DFT results

Zn2C (space group P63/mmc, #194) by HISS -> density of states within about 0.2 eV of the Fermi level 0.192 states/eV per atom, elastic constant C11 175.0 GPa, elastic constant C12 -5.05 GPa, elastic constant C13 1.28 GPa, elastic constant C33 38.45 GPa, elastic constant C44 -12.22 GPa
Mg2Pb3 (space group R-3m), +2.4% shear strain between [0001] and [11-20] by rMS-RPBEl -> density of states within about 0.2 eV of the Fermi level 0.481 states/eV per atom
Ba2Al3Si (space group P-6m2), on the lattice of Ba2Ga3Si by AM05 -> density of states within about 0.2 eV of the Fermi level 0.735 states/eV per atom
Pb2CdS2Se (space group I4/mmm, #139) by DFT-PBEsol -> density of states within about 0.2 eV of the Fermi level 0.062 states/eV per atom
NbW4Mo (space group C2/m, #12), -1.5% uniaxial strain along [010] by DFT-r2SCAN -> density of states within about 0.2 eV of the Fermi level 0.374 states/eV per atom, energy relative to the unstrained cell 3.827 meV/atom, uniaxial stress, positive in tension -5.021 GPa
ZrMo3CN3 (space group Amm2), on the lattice of ZrNb3CN3 by DFT-PBEsol -> density of states within about 0.2 eV of the Fermi level 0.627 states/eV per atom
CaAuZn2Si (space group I4mm, #107) by DFT-PBEsol -> density of states within about 0.2 eV of the Fermi level 0.314 states/eV per atom
ordered GeAs0.25P0.75 (space group I4mm, #107), at 3 GPa by HSEsol -> density of states within about 0.2 eV of the Fermi level 0.201 states/eV per atom
Cu2HgPbSe4 (space group I-42m) by r2SCAN+SOC -> density of states within about 0.2 eV of the Fermi level 0.238 states/eV per atom
VNb2 (space group P-3m1, #164) by DFT-PBEsol -> density of states within about 0.2 eV of the Fermi level 1.589 states/eV per atom, Drude plasma energy (mean over directions) 6.754 eV, Drude plasma energy (in the basal plane) 6.626 eV, Drude plasma energy (along c) 7.003 eV, resistivity times mean free path, ρλ (mean over directions) 4.829 10⁻¹⁶ Ω m², resistivity times mean free path, ρλ (in the basal plane) 4.902 10⁻¹⁶ Ω m²
hcp metallic silver (space group P63/mmc, #194), +4.5% shear strain between [0001] and [11-20] by HSE12s -> density of states within about 0.2 eV of the Fermi level 0.252 states/eV per atom, mean Fermi velocity 14.67 10⁵ m/s, energy relative to the unstrained cell 1.602 meV/atom, shear stress 0.999 GPa
IrPtAl2 (space group Cmmm, #65) by DFT-HSE06 -> density of states within about 0.2 eV of the Fermi level 0.178 states/eV per atom, mean Fermi velocity 11.36 10⁵ m/s, shear modulus (Hill average) 106.5 GPa, Young's modulus (Hill average) 276.6 GPa, Poisson's ratio (Hill average) 0.299, longitudinal speed of sound in a polycrystal 5.296 km/s
Ti2IrSi3 (space group P4/mmm) by MS2 -> density of states within about 0.2 eV of the Fermi level 0.492 states/eV per atom
Co3Ni (space group Pm-3m, #221) by r2SCAN+SOC -> density of states within about 0.2 eV of the Fermi level 0.770 states/eV per atom, largest spin moment on one atom 1.932 μB, largest orbital moment on one atom, in size 0.072 μB
ordered W0.5Mo0.5Al (space group Pmmm, #47) by HSEsol -> density of states within about 0.2 eV of the Fermi level 0.426 states/eV per atom
WTa2V3C3 (space group P3m1, #156) by DFT-PBEsol -> density of states within about 0.2 eV of the Fermi level 0.433 states/eV per atom, shear modulus (Hill average) 138.1 GPa, Young's modulus (Hill average) 351.8 GPa, elastic constant C11 493.6 GPa, elastic constant C12 146.1 GPa, elastic constant C13 143.5 GPa
SrGa3 (space group R-3m, #166) by WC -> density of states within about 0.2 eV of the Fermi level 0.336 states/eV per atom, mean Fermi velocity 7.734 10⁵ m/s
Mo3Pt (space group Pm-3n, #223), on the lattice of Nb3Pt by MS0 (remark: doubtful: the average over energy may be far from the value at the Fermi level itself, and can even change the other way) -> density of states within about 0.2 eV of the Fermi level 1.192 states/eV per atom
TiNiPt5 (space group P4/mmm, #123) by DFT-PBEsol -> density of states within about 0.2 eV of the Fermi level 1.478 states/eV per atom, spin polarisation near the Fermi level -15.96 %, largest spin moment on one atom 0.522 μB
Pb2CuO2F2 (space group I4/mmm, #139), on the lattice of Ba2CuO2F2 by r2SCAN+rVV10 -> density of states within about 0.2 eV of the Fermi level 0.132 states/eV per atom
YPd2Al (space group P63/mmc), +2.25% shear strain between [11-20] and [1-100] by OFR2 -> density of states within about 0.2 eV of the Fermi level 0.568 states/eV per atom, energy relative to the unstrained cell 1.055 meV/atom, shear stress 0.832 GPa
NbRuSi (space group P-6m2, #187), +2% biaxial strain in the (10-10) plane by BLYP -> density of states within about 0.2 eV of the Fermi level 0.628 states/eV per atom, mean Fermi velocity 4.554 10⁵ m/s, energy relative to the unstrained cell 11.00 meV/atom, mean in-plane stress, positive in tension 5.388 GPa
BaCdIn3 (space group I-4m2, #119), +1% uniaxial strain along [100] by HISS -> density of states within about 0.2 eV of the Fermi level 0.260 states/eV per atom, energy relative to the unstrained cell 0.624 meV/atom, uniaxial stress, positive in tension 0.656 GPa
LaRh2GeP (space group I4mm) by WC -> density of states within about 0.2 eV of the Fermi level 0.601 states/eV per atom
inverse perovskite La3AlC, on the lattice of La3AlO by DFT-HSE06 -> density of states within about 0.2 eV of the Fermi level 0.485 states/eV per atom
Heusler TiPd2Sn (space group Fm-3m) by DFT-PBEsol -> density of states within about 0.2 eV of the Fermi level 0.611 states/eV per atom, mean Fermi velocity 3.430 10⁵ m/s
Ti5W (space group P4/mmm, #123) by DFT-r2SCAN -> density of states within about 0.2 eV of the Fermi level 1.826 states/eV per atom, Drude plasma energy (mean over directions) 5.129 eV, Drude plasma energy (in the basal plane) 5.787 eV, Drude plasma energy (along c) 3.457 eV, resistivity times mean free path, ρλ (mean over directions) 5.789 10⁻¹⁶ Ω m², resistivity times mean free path, ρλ (in the basal plane) 4.535 10⁻¹⁶ Ω m²
Z-phase NbCrN, +3% shear strain between [100] and [001] by DFT-PBEsol -> density of states within about 0.2 eV of the Fermi level 0.378 states/eV per atom, energy relative to the unstrained cell 3.935 meV/atom, shear stress 3.820 GPa
SrCaPtZn (space group F-43m, #216) by SG4 -> density of states within about 0.2 eV of the Fermi level 0.649 states/eV per atom, mean Fermi velocity 6.420 10⁵ m/s
Hf2CuPd (space group Fm-3m) by mTASK -> density of states within about 0.2 eV of the Fermi level 0.837 states/eV per atom, mean Fermi velocity 4.413 10⁵ m/s
Ca2PdIn (space group P4/mmm, #123) by LDA (VWN) -> density of states within about 0.2 eV of the Fermi level 0.502 states/eV per atom, mean Fermi velocity 6.391 10⁵ m/s
VNbN2 (space group Pmm2, #25), on the lattice of TaNbN2 by DFT-HSE06 -> density of states within about 0.2 eV of the Fermi level 0.053 states/eV per atom